O interstitial at the Σ3 (112)[1-10] symmetric tilt grain boundary of CsCl-type RuAl, 4.59 solute atoms per nm²; PBEsol + Landauer transport (remark: the same calculation in r2SCAN missed its lab check on pure metals' clean boundaries); specific resistance added to the clean boundary's: 0.556 fΩ m²; specific resistance: 1.18 fΩ m²; mean electron reflection probability: 61.7 %; Landauer conductance per area: 0.5238 ×10¹⁵ S/m²
HF<sub>2</sub>⁻ attack on a Si(CH<sub>3</sub>)(OH)<sub>2</sub>-NHSiH<sub>3</sub> cluster representing SiCN with Si–N bond rupture in aqueous medium, 3 further explicit waters, etchant at 1 mol/L, associative path; ωB97M-V/C-PCM//B3LYP-D4 (remark: this method missed its lab check; in ωB97M-V/SMD it lies below a neighboring minimum, so is no barrier from that side); Gibbs energy of the second transition state relative to the separated reactants (Si-N breaks, 25 °C): 16.3 kJ/mol